Calculated properties

According to r2SCAN, BaCuPb2 (space group Cmcm) has a bulk modulus K of 43 GPa.

According to HSE06, SrPd3B (space group Imma) has a bulk modulus K of 87 GPa.

According to PBEsol, B2 MgY (space group Pm-3m) has a bulk modulus K of 43 GPa. When it is measured, the bulk modulus is 42 GPa (Voigt average from measured stiffnesses).

At the SevenNet-0 (machine-learned potential) level, Ag7Cd (space group Fm-3m) (on the lattice of Ag7In) shows a bulk modulus K of 83 GPa.

According to PET-OMat-S (machine-learned potential), Mn6ZnSn (space group P-6m2) (remark: not the ground state) has a bulk modulus K of 97 GPa.

According to PBEsol, InPd2SnBi (space group C2/m) has a bulk modulus K of 90 GPa.

According to MACE-MPA-0 (machine-learned potential), CaHfS3 (space group R-3) has a bulk modulus K of 60 GPa.

At the PBEsol level, HfTiN (space group P4/nmm) shows a bulk modulus K of 200 GPa.

At the SevenNet-l3i5 (machine-learned potential) level, IrNi6Cu5 (space group Immm) shows a bulk modulus K of 175 GPa.

At the SevenNet-0 (machine-learned potential) level, BaGeO3 (space group R-3m) (on the lattice of BaSiO3) shows a bulk modulus K of 178 GPa.

At the rVV10 level, C9H11NS3 (space group P1) shows a bulk modulus K of 12 GPa.

According to PBEsol, Mg3GeS2Se2 (space group Cmmm) has a bulk modulus K of 71 GPa.

At the MACE-MPA-0 (machine-learned potential) level, Ba4N2BrI (space group R-3m) shows a bulk modulus K of 37 GPa.

According to PET-OMat-S (machine-learned potential), IrNi4Ag3 (space group P3m1) has a bulk modulus K of 152 GPa.

At the PBEsol level, BeCdHgTe3 (space group Cm) shows a bulk modulus K of 47 GPa.

According to PET-OMat-S (machine-learned potential), CuCoCl3I (space group P1) has a bulk modulus K of 6 GPa.

At the MACE-MPA-0 (machine-learned potential) level, Ba2TiNbO6 (space group P4/mmm) shows a bulk modulus K of 158 GPa.

At the PET-MAD-S 1.6 (machine-learned potential) level, ZnHfN2 (space group I41/amd) shows a bulk modulus K of 182 GPa.

At the EAM (force field) level, PdFe4 (space group C2/m) shows a bulk modulus K of 180 GPa.

According to PET-MAD-S 1.6 (machine-learned potential), Zr3Au2In (space group P4/mmm) has a bulk modulus K of 103 GPa.

According to LDA, RhPtNiGa (space group F-43m) has a bulk modulus K of 249 GPa.

At the SevenNet-0 (machine-learned potential) level, IrCo3Ni2 (space group Amm2) shows a bulk modulus K of 203 GPa.

According to r2SCAN, LaAu4Pb3 (space group P4/mmm) has a bulk modulus K of 63 GPa.

According to LDA, Co3CuN (space group Pm-3m) (remark: doubtful) has a bulk modulus K of 250 GPa.